{"formula": "Ag8Ta(BC4N4)7(CN)4", "sg": "R3", "xc": "r²SCAN", "remark": "the magnetic order is undecided", "magnetic moment [μ_B/atom]": 0.03}
{"formula": "Li2In2SiS6", "sg": "Cc, monoclinic", "xc": "r²SCAN+rVV10", "magnetic moment [μ_B/atom]": 0.00}